At the TASK level, hexagonal Se1 Te1 W1 (space group No. 186) (+2% uniaxial strain along [11-20], other dimensions held) (remark: doubtful) shows an electron band mass of 0.47 mₑ. According to DFT-PBE, orthorhombic K1 La1 O6 Ti2 (space group No. 38) (+1.2% shear strain between [001] and [100]) has an electron band mass of 1.00 mₑ. In experiments on unstrained BaTiO3 (phase not stated), the electron mass is 10 m_e (smallest effective mass, slightly oxygen-deficient). At the DFT-PBE level, cubic BaTiO3 (space group Pm-3m) (+1% biaxial strain in the (001) plane) shows an electron band mass of 0.62 mₑ. At the DFT-PBEsol level, GeTiO4 (space group P312) (-0.5% biaxial strain in the (0001) plane) shows an electron band mass of 1.79 mₑ. At the PBE+D3 level, Si5GeN8 (space group Pm) (+1% biaxial strain in the (001) plane) shows an electron band mass of 0.52 mₑ. At the RPBE level, In2GaAl3N6 (space group P31m) shows an electron band mass of 0.18 mₑ. At the GLLB-SC level, a sheet of Br4 Cd1 Pb1 (+1% biaxial strain in its plane) shows an electron band mass of 0.64 mₑ. At the DFT-r2SCAN level, orthorhombic hafnium(IV) silicate (space group No. 46) (at 3 GPa) shows an electron band mass of 0.64 mₑ.